First-principles data

Task: estimate the PBEsol on HSE06 geometries result for a defect pair of a substitutional germanium impurity at the aluminum site and a substitutional magnesium impurity at the aluminum site in α-Al2O3 (charge -1, spin 1/2, about C3 symmetry, nucleus: O with 4 Al at 1.83 to 2.00 Å, 4.22 Å from the atom with the most spin, mean of 3 alike) (remark: this charge is never the stable one).
Answer: isotropic ¹⁷O HFCC -7.93 MHz, A_dip(¹⁷O) (A∥ = A_iso + 2A_dip) -0.90 MHz, CQ(¹⁷O) 2.04 MHz and net unpaired spin inside the atomic Voronoi polyhedron 0.006 electrons

Q: What does hybrid DFT (HSE06) give for Ag on Zn's site next to Mg on Zn's site in wurtzite ZnO (P63mc) (charge 0, spin 1/2, about C1 symmetry, nucleus: O with 4 Zn at 1.98 to 2.00 Å, 3.05 Å from the atom with the most spin)?
A: The isotropic ¹⁷O HFCC is -4.21 MHz, the A_dip(¹⁷O) (A∥ = A_iso + 2A_dip) is -2.02 MHz, the CQ(¹⁷O) is 0.60 MHz, the EFG asymmetry (Vxx − Vyy)/Vzz is 0.16, the net unpaired spin inside the atomic Voronoi polyhedron is 0.011 electrons and the local s-channel spin population (PAW-sphere projection) is 0.001 electrons.

Task: estimate the PBEsol on HSE06 geometries result for Ti on Hf's site in HfSiO4 (I41/amd) (charge +1, spin 1/2, about C1 symmetry, nucleus: O with 1 Si at 1.61 Å and 2 Hf at 2.11 to 2.26 Å, 2.62 Å from the atom with the most spin).
Answer: isotropic ¹⁷O HFCC -1.34 MHz, A_dip(¹⁷O) (A∥ = A_iso + 2A_dip) -8.75 MHz, CQ(¹⁷O) -1.97 MHz and net unpaired spin inside the atomic Voronoi polyhedron 0.054 electrons

Task: estimate the hybrid DFT (HSE06) result for Mg on Hf's site next to interstitial Cu in monoclinic HfO2 (P21/c) (charge +2, spin 1/2, about C1 symmetry, nucleus: O with 3 Hf at 2.05 to 2.14 Å, 2.64 Å from the atom with the most spin).
Answer: isotropic ¹⁷O HFCC -11.4 MHz, A_dip(¹⁷O) (A∥ = A_iso + 2A_dip) -13.6 MHz, CQ(¹⁷O) -1.17 MHz, EFG asymmetry (Vxx − Vyy)/Vzz 0.84, net unpaired spin inside the atomic Voronoi polyhedron 0.077 electrons and local s-channel spin population (PAW-sphere projection) 0.002 electrons

Q: What does hybrid DFT (HSE06) give for a defect pair of a substitutional magnesium impurity at the indium site and a substitutional titanium impurity at the indium site in bixbyite In2O3 (charge +1, spin 1/2, on the In site with 6 O at a mean 2.18 Å and the In site with 6 O at a mean 2.19 Å, about C1 symmetry, nucleus: O with 1 Ti at 1.93 Å and 3 In at 2.32 to 2.48 Å, 2.25 Å from the atom with the most spin) (remark: a lower, rearranged state exists)?
A: The isotropic ¹⁷O HFCC is -49.9 MHz, the A_dip(¹⁷O) (A∥ = A_iso + 2A_dip) is -49.5 MHz, the CQ(¹⁷O) is -3.92 MHz, the EFG asymmetry (Vxx − Vyy)/Vzz is 0.04, the net unpaired spin inside the atomic Voronoi polyhedron is 0.303 electrons and the local s-channel spin population (PAW-sphere projection) is 0.008 electrons.

Task: estimate the PBEsol on HSE06 geometries result for a defect pair of a substitutional carbon impurity at the oxygen site and a substitutional magnesium impurity at the gallium site in β-Ga2O3 (C2/m, no. 12) (charge 0, spin 1/2, on the O site with 3 Ga at a mean 1.91 Å and the Ga site with 6 O at a mean 2.00 Å, about C1 symmetry, nucleus: O with 3 Ga at 1.82 to 2.00 Å, 2.74 Å from the atom with the most spin).
Answer: isotropic ¹⁷O HFCC -22.1 MHz, A_dip(¹⁷O) (A∥ = A_iso + 2A_dip) -4.82 MHz, CQ(¹⁷O) 4.64 MHz and net unpaired spin inside the atomic Voronoi polyhedron 0.032 electrons

Q: What does PBEsol on HSE06 geometries give for Sn on Si's site next to interstitial Cu in alpha-quartz SiO2 (P3221) (charge 0, spin 1/2, about C1 symmetry, nucleus: O with 1 Si at 1.61 Å, 1 Cu at 2.05 Å and 1 Sn at 2.11 Å, 2.11 Å from the atom with the most spin) (remark: this charge is never the stable one)?
A: The isotropic ¹⁷O HFCC is -119 MHz, the A_dip(¹⁷O) (A∥ = A_iso + 2A_dip) is -24.0 MHz, the CQ(¹⁷O) is -2.54 MHz and the net unpaired spin inside the atomic Voronoi polyhedron is 0.156 electrons.

Task: estimate the DD-PBE0 on HSE06 geometries result for Ta on Hf's site next to Y on Zr's site in HfZrO4 (Pc) (polar orthorhombic phase, Hf and Zr in alternate (001) planes, charge -1, spin 1/2, about C1 symmetry, nucleus: O with 1 Hf at 2.09 Å, 2 Zr at 2.17 to 2.21 Å and 1 Ta at 2.27 Å, 2.27 Å from the atom with the most spin).
Answer: isotropic ¹⁷O HFCC 0.09 MHz, A_dip(¹⁷O) (A∥ = A_iso + 2A_dip) -3.60 MHz, CQ(¹⁷O) -0.76 MHz and net unpaired spin inside the atomic Voronoi polyhedron 0.036 electrons

Task: estimate the hybrid DFT (HSE06) result for a defect pair of a substitutional aluminum impurity at the titanium site and a substitutional magnesium impurity at the titanium site in rutile TiO2 (charge 0, spin 1/2, about C1 symmetry, nucleus: O with 1 O at 1.33 Å, 1 Al at 2.04 Å and 1 Ti at 2.23 Å, with the most spin) (remark: a lower, rearranged state exists).
Answer: isotropic ¹⁷O HFCC -44.7 MHz, A_dip(¹⁷O) (A∥ = A_iso + 2A_dip) -85.0 MHz, CQ(¹⁷O) -14.2 MHz, EFG asymmetry (Vxx − Vyy)/Vzz 0.88, net unpaired spin inside the atomic Voronoi polyhedron 0.481 electrons and local s-channel spin population (PAW-sphere projection) 0.009 electrons

Q: What does PBEsol on HSE06 geometries give for a substitutional zinc impurity at the yttrium site in cubic Y2O3 (Ia-3, no. 206) (charge -2, spin 1/2, on the Y site with 6 O at a mean 2.28 Å, about C1 symmetry, nucleus: O with 1 Zn at 2.07 Å and 3 Y at 2.23 to 2.30 Å, 2.07 Å from the atom with the most spin) (remark: this charge is never the stable one)?
A: The isotropic ¹⁷O HFCC is -64.0 MHz, the A_dip(¹⁷O) (A∥ = A_iso + 2A_dip) is -10.6 MHz, the CQ(¹⁷O) is -3.14 MHz and the net unpaired spin inside the atomic Voronoi polyhedron is 0.083 electrons.

Task: estimate the PBEsol on HSE06 geometries result for N on O's site next to N on O's site in ZrSiO4 (I41/amd) (charge +1, spin 1/2, about C1 symmetry, nucleus: O with 1 Si at 1.61 Å and 2 Zr at 2.15 to 2.31 Å, 2.83 Å from the atom with the most spin) (remark: a lower, rearranged state exists).
Answer: isotropic ¹⁷O HFCC -3.08 MHz, A_dip(¹⁷O) (A∥ = A_iso + 2A_dip) -3.20 MHz, CQ(¹⁷O) -2.42 MHz and net unpaired spin inside the atomic Voronoi polyhedron 0.019 electrons

Q: What does PBEsol on HSE06 geometries give for a defect pair of a substitutional chlorine impurity at the oxygen site and a substitutional niobium impurity at the zirconium site in monoclinic ZrO2 (P21/c, no. 14) (charge -1, spin 1/2, on the O site with 3 Zr at a mean 2.09 Å, about C1 symmetry, nucleus: O with 3 Zr at 2.09 to 2.26 Å and 1 Nb at 2.18 Å, 2.18 Å from the atom with the most spin)?
A: The isotropic ¹⁷O HFCC is 0.28 MHz, the A_dip(¹⁷O) (A∥ = A_iso + 2A_dip) is -3.64 MHz, the CQ(¹⁷O) is -1.79 MHz and the net unpaired spin inside the atomic Voronoi polyhedron is 0.036 electrons.

Q: What does hybrid DFT (HSE06) give for a defect pair of a substitutional boron impurity at the magnesium site and the magnesium vacancy in MgO (Fm-3m, no. 225) (charge 0, spin 1/2, about Cs symmetry, nucleus: O with 6 Mg at 2.08 to 2.14 Å, 2.95 Å from the atom with the most spin, mean of 2 alike) (remark: HSE06, which gave the structure, may spread the hole too far)?
A: The isotropic ¹⁷O HFCC is -2.42 MHz, the A_dip(¹⁷O) (A∥ = A_iso + 2A_dip) is -5.50 MHz, the CQ(¹⁷O) is -0.82 MHz, the EFG asymmetry (Vxx − Vyy)/Vzz is 0.75, the net unpaired spin inside the atomic Voronoi polyhedron is 0.030 electrons and the local s-channel spin population (PAW-sphere projection) is 0.001 electrons.

Q: What does PBEsol on HSE06 geometries give for a defect pair of a substitutional fluorine impurity at the oxygen site and a substitutional magnesium impurity at the titanium site in tetragonal SrTiO3 (I4/mcm, no. 140) (charge 0, spin 1/2, on the O site with 4 Sr and 2 Ti at a mean 2.49 Å, about C1 symmetry, nucleus: O with 2 Ti at 1.92 to 2.07 Å and 2 Sr at 2.62 to 2.72 Å, 2.57 Å from the atom with the most spin) (remark: this charge is never the stable one; some of the distortion may be the host's own)?
A: The isotropic ¹⁷O HFCC is -9.30 MHz, the A_dip(¹⁷O) (A∥ = A_iso + 2A_dip) is -22.7 MHz, the CQ(¹⁷O) is -2.21 MHz and the net unpaired spin inside the atomic Voronoi polyhedron is 0.149 electrons.

Task: estimate the PBEsol on HSE06 geometries result for a defect pair of a substitutional yttrium impurity at the germanium site and an interstitial hydrogen atom in quartz-type GeO2 (charge +1, spin 1/2, about C1 symmetry, nucleus: O with 1 Ge at 1.79 Å and 1 Y at 3.03 Å, with the most spin) (remark: a lower, rearranged state exists).
Answer: isotropic ¹⁷O HFCC -18.7 MHz, A_dip(¹⁷O) (A∥ = A_iso + 2A_dip) -117 MHz, CQ(¹⁷O) -11.5 MHz and net unpaired spin inside the atomic Voronoi polyhedron 0.816 electrons

Q: What does hybrid DFT (HSE06) give for a substitutional silver impurity at the tin site in rutile SnO2 (P42/mnm, no. 136) (charge -1, spin 1, about D2h symmetry, nucleus: O with 2 Sn at 2.02 Å and 1 Ag at 2.12 Å, 2.12 Å from the atom with the most spin, mean of 2 alike)?
A: The isotropic ¹⁷O HFCC is -47.9 MHz, the A_dip(¹⁷O) (A∥ = A_iso + 2A_dip) is -12.5 MHz, the CQ(¹⁷O) is 7.50 MHz, the EFG asymmetry (Vxx − Vyy)/Vzz is 0.11, the net unpaired spin inside the atomic Voronoi polyhedron is 0.147 electrons and the local s-channel spin population (PAW-sphere projection) is 0.012 electrons.